With rVV10, we obtain for a neutral selenium-on-tellurium antisite (SeTe) (site 3 of 7) in W4SeTe7 (Cm, No. 8) (24-atom cell, chemical potentials of the pure elements) an E_f of -0.57 eV.

Calculations on a neutral Te interstitial in BiSbSeTe2 (R3m) (35-atom cell, from the pure elements) with LDA (remark: doubtful: it includes the strain energy of another functional's geometry) yield an E_f of 2.50 eV.

Calculations on a neutral scandium vacancy (VSc) in NaCl-type ScSb (antimony-rich, 32 atoms/cell) with PBE yield an E_f of 1.56 eV.

Calculations on a neutral tungsten-on-tellurium antisite (WTe) (site 2 of 3) in W4Se5Te3 (Pm, No. 6) (24-atom cell, chemical potentials of the pure elements) with PET-MAD-S 1.6 (machine-learned potential) (remark: doubtful: it includes the strain energy of another functional's geometry) yield an E_f of 4.25 eV.